Computed values

| crystal | method | minimum distance across the interface d_min [Å] | interface dipole barrier [eV] |
|---|---|---|---|
| Fm-3m TiC(100) on a P6_3mc CdS(10-10) substrate | r2SCAN+rVV10 | 2.42 | -0.92 |
| R32 Ni3Se2(10-11) on R-3m Sb2Te2Se(0001) | r2SCAN+rVV10 | 2.66 | 0.22 |